## Ni(110) + 1.5 H/nm² (adsorbed on the bare surface), 0.68 nm² cell
r2SCAN+rVV10 results
remark: its electronic state is in doubt
number of severed backbonds in the slab cell: 0.0

## gas-phase reaction WHBr4 → WBr3 + HBr
PBE0-D3(BJ) results
absolute wavenumber of the transition state's imaginary normal mode: 503 1/cm
breaking W-H bond length in the transition state: 2.616 Å
breaking W-Br bond length in the transition state: 2.841 Å
d(Br-H) of the forming bond in the transition state: 1.441 Å

## wurtzite ZnO, interstitial N, charge +1, spin 1, about Cs symmetry, nucleus: Zn with 3 O at 1.92 to 1.93 Å and 1 N at 2.07 Å, 2.07 Å from the atom with the most spin, mean of 2 alike
r2SCAN on HSE06 geometries results
zinc-67 nuclear quadrupole coupling constant (NQCC): 36.7 MHz
spin density integrated over the atom's Voronoi cell: 0.054 electrons

## a-MoO₃ surface (4.1 OH nm⁻²) representing the native oxide of molybdenum, reaction [C4H9O3P]H* + HfCl4 → [C4H9O3P]HfCl3* + HCl at a full inhibitor layer of butylphosphonic acid (bound by BuPO3H2 + OH* → PC4H10O3* + H2O; 3.4 per nm²), 1.46 nm² cell, gas at 10 Pa
transition-state theory on r2SCAN+rVV10 results
remark: not checked against measurements; a chelated product may be lower; a structure isn't fully relaxed; from a constrained structure, not a true saddle; one patch of a glass that a learned potential made; with estimated vibrations
base-10 logarithm of the per-site net rate in s⁻¹ at 150 °C, assuming no competing reactions: 4.2
base-10 logarithm of the per-site net rate in s⁻¹ at 250 °C, assuming no competing reactions: 4.1
base-10 logarithm of the per-site net rate in s⁻¹ at 350 °C, assuming no competing reactions: 4.1

## the 180° domain wall on (010) in polar orthorhombic (Pca21) HfO2, with the tetragonal pattern reversed and the polar layers in register, which is locally Pbca, strained across the polar axis by +1.5% along a and 0% along b
HSE06 on r2SCAN+rVV10 geometries results
remark: not checked against measurements
DW energy: 4.7 mJ/m²
rigid-wall hopping barrier for one step, O staying in its cation tetrahedron: 627.2 mJ/m²

## amorphous InGaZnO4, Ga atom (bonded to 4 O at 1.80 to 1.88 Å), defect-free, quenched sample 8
LAK on r2SCAN geometries results
remark: such values missed their lab check; a learned potential made the glass
NQCC C_Q for Ga-71: -15.6 MHz

## the aqueous cleavage of the Si-O bond of Si(OH)3-OSi(OH)3 (a cluster model of SiO2) by acid hydrolysis with H3O⁺, 1 further explicit water, etchant at 1 mol/L, associative path
PBE0-D3(BJ)/SMD//B3LYP-D4 results
remark: this method missed its lab check; in ωB97M-V/SMD it lies below a neighboring minimum, so is no barrier from that side; with so few waters the separated reactants lie too high, so the etchant seems too reactive
G(TS1) − G(separated reactants) for Si–O bond formation with H transfer at 25 °C: 74.7 kJ mol⁻¹

## α-Al₂O₃, Cr substitutional on Al, in the growth that favours it most, with chemical potentials relative to the elements of 0 eV for Cr and -2.13 eV for Al
r2SCAN with HSE06 band edges results
remark: not checked against measurements
charge-state +2 formation energy (EF at the VB maximum): -2.56 eV
charge-state +1 formation energy (EF at the VB maximum): -1.70 eV
charge-state 0 formation energy (EF at the VB maximum): 0.27 eV
charge-state -1 formation energy (EF at the VB maximum): 6.65 eV
charge-state -2 formation energy (EF at the VB maximum): 14.50 eV
midgap formation energy: 0.27 eV